Simulation summary

The band of the O-H stretch of OH bonded to Si (the higher in wavenumber of 2 such; one mode per cell) at the reacting site after the step O-SiMe3* + Si2Cl6 → O-Si(SiCl3)Cl2* + SiMe3Cl (earlier: SiMe3(NMe2) binds at O-H and loses NMe2 as HNMe2; SiCl3 = trichlorosilyl) on (101)-oriented alpha-cristobalite SiO₂ with 4.9 Q3 Si-OH surface sites per nm² (1.6 nm² per periodic cell) was studied in rev-vdW-DF2 (remark: such values missed their lab check in r2SCAN+rVV10; the product may have lower forms), where its harmonic wavenumber equals 3710 1/cm.